Compound & Symmetry & System & Method & Result \\
\hline
C12H12Br2N2Zn & P-1 & (10-1) surface, ending in Br (out of H2Br2) over H (out of CH), H, ZnBr (out of ZnCBr), C (out of C2H), half a plane of C2H2, N, CH (out of C2H), N, C (out of ZnCBr), C (out of CH), CH3, CH, C, C2H, CH2, C, H2Br (out of H2Br2) and C & r²SCAN+rVV10 & Δz of surface Br (positive away from the slab center) 0.06 Å \\
La3AlCrS7 & P21 & (100) surface, ending in La over LaS2 & r²SCAN & Δz of surface La (positive away from the slab center) -0.43 Å \\
monoclinic CaCrOTe$_2$ (100) surface & C2/m & Ca termination above OTe & r²SCAN & Δz of surface Ca (positive away from the slab center) -0.51 Å \\
orthorhombic SiTe$_2$ (100) surface & Ibam & Te termination above Si & r²SCAN+rVV10 & Δz of surface Te (positive away from the slab center) 0.03 Å \\
monoclinic Ba$_9$La$_2$S$_{12}$ (13$\bar{3}$) surface & C2/m & 2 S termination above Ba$_9$La$_2$S$_8$ & r²SCAN+rVV10 & Δz of surface S (positive away from the slab center) -0.17 Å \\
trigonal O$_6$SnV$_2$ (10$\bar{1}$1) surface & P$\bar{3}$1m & O termination above O and V & r²SCAN & Δz of surface O (positive away from the slab center) -0.02 Å \\
Co3Sn2S2 & R-3m & (0001) surface, ending in half a plane of Sn over S & r²SCAN & Δz of surface Sn (positive away from the slab center) -0.01 Å \\
brannerite-type CuO$_6$V$_2$ (111) surface & C2/m & O termination above 2 O & r²SCAN & Δz of surface O (positive away from the slab center) 0.76 Å \\